compound	space group	functional	result
TlCrGeS3	P21/m	r2SCAN	other spins edge below the valence band top 0.17 eV; other spins edge above the conduction band bottom 0.40 eV
rhombohedral Y3ZrAl8	R3m	r2SCAN	shear modulus 77.7 GPa; Young's modulus 182 GPa; Poisson ratio 0.17; density 4.07 g/cm³; hydrostatic bulk modulus 93.4 GPa; universal anisotropy index 0.04
hexagonal LaIr5	P6/mmm	r2SCAN	permittivity at 633 nm (ε1) -14; permittivity at 633 nm (ε2) 22
Y2Sc3Ru2	C2/m	r2SCAN	interband ε2 (3 eV) 17; interband ε2 (5 eV) 6.0